Calculated properties

According to DD-r²SCAN + one-dimensional multiphonon theory with HSE06 coupling, a defect pair of a vacancy on the Si sublattice and substitutional Cl on the C site in 4H-SiC (space group P6$_3$mc) (hexagonal Si site plus cubic (k) C site, M(q = +2) = 1 μ_B, M(q = +1) = 2 μ_B) (remark: the spin is unsure; may be a broken-symmetry spin state; other routes probably dominate; such values missed their lab check badly, and real capture can be far faster) has a direct MPE hole capture cross section at 300 K (initial charge +1) of 7.5e-20 cm².